Crystal	Space group	Method	Result
hexagonal Zr6IrGa2	P-62m	r2SCAN	elastic constant (C11) 187 GPa; elastic constant (C12) 80.2 GPa; elastic constant (C13) 84.7 GPa; elastic constant (C33) 171 GPa; elastic constant (C44) 59.8 GPa
CaRhSn2	Cmcm	r2SCAN	elastic constant (C11) 141 GPa; elastic constant (C12) 44.1 GPa; elastic constant (C13) 82.7 GPa; elastic constant (C22) 111 GPa; elastic constant (C23) 41.7 GPa; elastic constant (C33) 107 GPa
triclinic PtScF6	P-1	r2SCAN	elastic constant (C44) 35.4 GPa; elastic constant (C55) 45.0 GPa; elastic constant (C66) 22.7 GPa; elastic constant (C14) 18.9 GPa; elastic constant (C15) -3.9 GPa; elastic constant (C16) 4.7 GPa
Ga2Te2S	Cc	r²SCAN+rVV10	elastic constant (C46) -2.2 GPa
triclinic C16H20Gd2O20S2	P-1	r²SCAN+rVV10	elastic constant (C45) 2.3 GPa; elastic constant (C46) 1.6 GPa; elastic constant (C56) 0.4 GPa
monoclinic CdSO4·H2O	P21/c	r2SCAN	elastic constant (C44) 18.2 GPa; elastic constant (C55) 26.6 GPa; elastic constant (C66) 26.2 GPa; elastic constant (C15) 17.0 GPa; elastic constant (C25) -5.8 GPa; elastic constant (C35) -0.3 GPa
monoclinic MnZrO4	P2/c	r²SCAN+U	elastic constant (C44) 66.3 GPa; elastic constant (C55) 119 GPa; elastic constant (C66) 113 GPa; elastic constant (C15) -9.8 GPa; elastic constant (C25) -63.4 GPa; elastic constant (C35) -22.9 GPa
La5B2O2N4	C2/m	r2SCAN	elastic constant (C46) 2.8 GPa
tetragonal Pd9SnGe2	P4/mmm	r2SCAN	elastic constant (C11) 223 GPa; elastic constant (C12) 153 GPa; elastic constant (C13) 147 GPa; elastic constant (C33) 227 GPa; elastic constant (C44) 72.5 GPa; elastic constant (C66) 72.3 GPa
Ba3Au4Sb2	C2/m	r²SCAN+rVV10	elastic constant (C46) -0.1 GPa
monoclinic thulium pentaphosphide (TmP5)	P21/m	r2SCAN	elastic constant (C11) 125 GPa; elastic constant (C12) 37.2 GPa; elastic constant (C13) 32.9 GPa; elastic constant (C22) 184 GPa; elastic constant (C23) 35.7 GPa; elastic constant (C33) 155 GPa
tetragonal Mn6Zn2CN	P4/mmm	r2SCAN	elastic constant (C11) 235 GPa; elastic constant (C12) 56.9 GPa; elastic constant (C13) 52.6 GPa; elastic constant (C33) 272 GPa; elastic constant (C44) 67.2 GPa; elastic constant (C66) 74.9 GPa
SrAu2Zn9	I41/amd	r2SCAN	elastic constant (C11) 136 GPa; elastic constant (C12) 71.2 GPa; elastic constant (C13) 51.7 GPa; elastic constant (C33) 188 GPa; elastic constant (C44) 42.8 GPa; elastic constant (C66) 29.2 GPa
InTeI	P21/c	r²SCAN+rVV10	elastic constant (C11) 16.4 GPa; elastic constant (C12) 9.0 GPa; elastic constant (C13) 11.4 GPa; elastic constant (C22) 38.2 GPa; elastic constant (C23) 14.2 GPa; elastic constant (C33) 31.4 GPa
cubic CoRuAl2	Fm-3m	r2SCAN	elastic constant (C11) 336 GPa; elastic constant (C12) 108 GPa; elastic constant (C44) 137 GPa
La5YP6	C2/m	r²SCAN+rVV10	elastic constant (C44) 63.2 GPa; elastic constant (C55) 62.9 GPa; elastic constant (C66) 50.2 GPa; elastic constant (C15) -17.9 GPa; elastic constant (C25) 17.8 GPa; elastic constant (C35) 0.0 GPa